compound & space group & system & theory & result \\
\hline
VIr3 & Pm-3m & at 9 GPa & r2SCAN & frequency of the lowest Γ-point optical mode (negative values denote imaginary frequencies) 128.6 cm-1 \\
MgPbCdSnTe4 & P2/m & - & PBEsol & frequency of the lowest Γ-point optical mode (negative values denote imaginary frequencies) 28.08 cm-1 \\
HfNI & P4/nmm & on the lattice of ThNI & r2SCAN+D3(BJ) & frequency of the lowest Γ-point optical mode (negative values denote imaginary frequencies) -68.61 cm-1 \\
orthorhombic ScKRbF5 & Pmmm & - & PBEsol & frequency of the lowest Γ-point optical mode (negative values denote imaginary frequencies) -33.84 cm-1; average high-frequency dielectric constant 2.001; long-wavelength index of refraction (isotropic average) 1.415 \\
rhombohedral ordered AlTe0.25Se0.25S0.5 & R3m & - & rev-vdW-DF2 & frequency of the lowest Γ-point optical mode (negative values denote imaginary frequencies) 20.68 cm-1 \\
rhombohedral ordered In0.5Al0.5Se & R3m & - & r2SCAN & frequency of the lowest Γ-point optical mode (negative values denote imaginary frequencies) 23.67 cm-1 \\
monoclinic K4HClBr2 & P2/m & - & PET-MAD-S 1.6 (machine-learned potential) & frequency of the lowest Γ-point optical mode (negative values denote imaginary frequencies) 49.75 cm-1 \\
VCo3Al2 & P4/mmm & +2.4% uniaxial strain along [001], other dimensions held & PET-OMat-S (machine-learned potential) & frequency of the lowest Γ-point optical mode (negative values denote imaginary frequencies) 142.4 cm-1 \\
trigonal As3GaN4 & P3m1 & - & r2SCAN & frequency of the lowest Γ-point optical mode (negative values denote imaginary frequencies) -196.5 cm-1 \\
trigonal Ga6P2AsSb3 & P3m1 & - & r2SCAN & frequency of the lowest Γ-point optical mode (negative values denote imaginary frequencies) 34.83 cm-1; lattice thermal conductivity (κ_xx + κ_yy + κ_zz)/3 at 300 K 17.42 W/m-K; lattice contribution to the thermal conductivity normal to the c axis at 300 K 20.50 W/m-K; isotropic average of the lattice thermal conductivity tensor at 300 K in the absence of isotopic disorder 17.76 W/m-K \\
monoclinic ordered Sn0.25Si0.75 & Cm & +3% (001) biaxial strain & r2SCAN & frequency of the lowest Γ-point optical mode (negative values denote imaginary frequencies) 66.97 cm-1 \\
orthorhombic AlIn3NSb3 & Amm2 & [010]–[001] shear strain: +1.5% & r2SCAN & frequency of the lowest Γ-point optical mode (negative values denote imaginary frequencies) 37.49 cm-1 \\